Computed values

r2SCAN with HSE06 band edges predicts that the hydrogen interstitial (H_i) in La2Ti2O7 (lanthanum dititanate) (P21) (remark: further charges may be stable) has a (+/-) level relative to the valence band maximum of 4.00 eV and a (+/-) level's depth below the conduction band minimum of 0.48 eV.
HSE06 hybrid DFT predicts that oxygen incorporated on the fluorine sublattice (O_F) in rutile zinc fluoride (remark: further charges may be stable) has a (+/0) level relative to the valence band maximum of 0.31 eV, a donor ionization energy (+/0) of 5.84 eV, an acceptor ionization energy (0/-) of 3.30 eV and a (0/-) level's depth below the conduction band minimum of 2.86 eV.